Simulation summary

With DFT-HSE06, we obtain for the point defect Ge_i in Si (charge +1, spin 1/2, about C3v symmetry, nucleus: Si with 4 Si at 2.36 Å, 6.75 Å from the atom with the most spin) (remark: this charge is never the stable one; probably depends on the cell's size) an integrated spin magnetization in the atom's Voronoi volume of 0.005 electrons, a s-orbital spin population in the atom's PAW sphere of 0.001 electrons and a PAW-sphere p spin population of the atom of 0.001 electrons.